amorphous In-Ga-O with In:Ga = 1:5, O atom (bonded to 1 In and 2 Ga; 3.03 Å from the defect) at an O vacancy holding one H (charge +1; as H on metal; the missing O was bonded to 1 In and 2 Ga; nearest metals Ga at 1.8 Å, In at 2.3 Å, Ga at 3.0 Å, Ga at 3.6 Å and Ga at 3.7 Å) / DFT-r2SCAN (remark: such values missed their lab check; a learned potential made the glass; includes a lasting rearrangement of the glass) / electric quadrupole coupling constant C_Q of the O-17 nucleus 3.72 MHz / η (EFG) 0.45